compound	case	functional	remark	result
dissociation of Al(acac)(CH3)* into Al(CH3)* and acac* (acac = acetylacetonate) at Ru(10-11)	acac: acetylacetonate	harmonic transition-state theory on optB88-vdW//rev-vdW-DF2	the same calculation in rev-vdW-DF2 missed its lab check on barriers; the barrier may be too low, as DFT didn't follow the whole path	decadic logarithm of the forward rate coefficient in s⁻¹ at 200 °C 1.4; decadic logarithm of the forward rate coefficient in s⁻¹ at 300 °C 3.6; decadic logarithm of the forward rate coefficient in s⁻¹ at 400 °C 5.1; common logarithm of the rate constant of the back reaction in s⁻¹ per site, at 300 °C and unit coverages 7.0
bond-breaking step CH3CH2I* → CH3CHI* + hydrogen adatom on iridium (111) with a preadsorbed CO density of 7.8 nm⁻²	slab area 1.03 × 10⁻¹⁴ cm² per cell	harmonic transition-state theory on r2SCAN+rVV10//rev-vdW-DF2	the same calculation in rev-vdW-DF2 missed its lab check on clean surfaces' barriers; the layer rearranges into a higher form than its reference, and a lower one may exist; the barrier may be too high, as the path starts above the reactants' lowest state	decadic logarithm of the forward rate coefficient in s⁻¹ at 200 °C -2.2; decadic logarithm of the forward rate coefficient in s⁻¹ at 300 °C 0.4; decadic logarithm of the forward rate coefficient in s⁻¹ at 400 °C 2.2